| Formula | System | Functional | Remark | Result |
|---|---|---|---|---|
| α-cristobalite SiO2(101) surface with 4.9 single silanol groups/nm² | reaction O-H* + SiMe2Cl2 → O-SiMe2Cl* + HCl (first ligand exchange), calculated in a cell of 1.63 square nanometers | transition-state theory on rev-vdW-DF2//r²SCAN+rVV10 | r2SCAN+rVV10 missed its lab check on barriers | decadic logarithm of the unimolecular rate constant (s⁻¹) for reaction of the adsorbed complex at 300 °C 4.6; decadic logarithm of the unimolecular rate constant (s⁻¹) for reaction of the adsorbed complex at 400 °C 5.7 |
| otherwise bare Ge(001)-(2×1) | reaction NH2* → NH* + H* (decomposition of an adsorbed fragment; the group's H moves to a surface Ge atom that is three or more bonds from its site, and its N atom bonds to a surface Ge atom that is bonded to its site) at the two atoms of one dimer (Ge-NH2 and Ge-H), cell cross-section 2.56 nm² parallel to the surface | transition-state theory on RPBE//r²SCAN+rVV10 | r2SCAN+rVV10 missed its lab check on barriers | log10(k/s⁻¹) at 300 °C -3.9; log10(k/s⁻¹) at 400 °C -1.6; log10(k/s⁻¹) at 500 °C 0.2 |